PBEsol gives scandium(III) selenide (Fddd, orthorhombic) (uniaxially strained by +1.5% along [001]) a hole effective mass (harmonic mean over directions) of 0.308 mₑ, a strain energy of 1.335 meV per atom and a σ (uniaxial, tension positive) of 1.327 GPa.